Simulation summary

crystal & symmetry & functional & result \\
\hline
BaVO₃ & Cm & r2SCAN+U & ⟨q_Bader⟩(Ba) 1.62 e; ⟨q_Bader⟩(V) 2.13 e; ⟨q_Bader⟩(O) -1.25 e \\
TbNiGa2 & Cmcm & DFT (r2SCAN) & E_f -0.70 eV per atom \\
NaCeSn₂Br₈ & P2/m & r2SCAN+U & electron DOS effective mass 15 m_e; effective density of states at the conduction band edge at 300 K 1.5e+21 per cm³; energy difference from the first conduction band to the next with the same spin 0.00 eV; E_CBM(opposite spin) − E_CBM 0.72 eV; valence band DOS mass 19 m_e; effective DOS Nv (T = 300 K) 2.1e+21 per cm³ \\
Hf₃CS₃ & P2₁/m & DFT (r2SCAN) & Hf 5d partial density of states at the Fermi level per eV per Hf atom 0.35; C 2p partial density of states at the Fermi level per eV per C atom 0.037; S 3p partial density of states at the Fermi level per eV per S atom 0.065 \\